With rev-vdW-DF2, we obtain for the elementary step SiHCl3* → SiCl3* + H* on the Si termination of Mo3Si(110) at 7.4 nm⁻² Br precoverage (periodic surface cell of 1.35 square nanometres) (remark: this method missed its lab check on clean surfaces' barriers; the layer rearranges into a higher form than its reference, and a lower one may exist; DFT didn't follow the whole path) an intrinsic activation energy of the surface step, from the adsorbed reactant of 1.31 eV and an Ea,app (from the gas-phase reactant) of 1.00 eV.

Calculations on the gas-phase ligand exchange PtF6 + In(CH3)3 → Pt(CH3)F5 + In(CH3)2F with transition-state theory with Eckart tunneling on PBE0-D3(BJ)//ωB97X-D3(BJ) (remark: not checked against measurements; in ωB97M-V at 300 °C it's limited by collisions, so only an upper bound; one step's saddle wasn't found in DFT; overstated, as the saddle lies below the reactants; the pair may be trapped as a complex; strong spin-orbit coupling is left out) yield a common logarithm of the high-pressure limiting rate coefficient in cm³ molecule⁻¹ s⁻¹ at 100 °C of -9.7, a common logarithm of the high-pressure limiting rate coefficient in cm³ molecule⁻¹ s⁻¹ at 200 °C of -9.6, a common logarithm of the high-pressure limiting rate coefficient in cm³ molecule⁻¹ s⁻¹ at 300 °C of -9.6 and a common logarithm of the high-pressure limiting rate coefficient in cm³ molecule⁻¹ s⁻¹ at 400 °C of -9.5.